First-principles data

Task: estimate the r2SCAN result for the 96 O atoms in low-density amorphous structure of InGaZnO4 at 5.24 grams per cubic centimetre (pristine, quenched model 1) (remark: such values missed their lab check; a learned potential made the glass).
Answer: mean absolute ¹⁷O quadrupolar coupling constant C_Q over all sites 4.16 MHz, average absolute nuclear quadrupole coupling constant (C_Q) of ¹⁷O for the 67 sites with 3-fold metal coordination 4.80 MHz and average absolute nuclear quadrupole coupling constant (C_Q) of ¹⁷O for the 29 sites with 4-fold metal coordination 2.67 MHz

Q: What does HSE06 on r²SCAN+rVV10 geometries give for antipolar orthorhombic (Pbca) Hf0.5Zr0.5O2 with La on 6.25% of the cation sites, Ge on 3.12% of the cation sites and compensating vacancies on 1.56% of the O sites (stress-free, one quasi-random Zr15Hf14La2GeO63 cell) (remark: not checked against measurements)?
A: The calculated band gap (counting any defect levels) is 5.26 eV.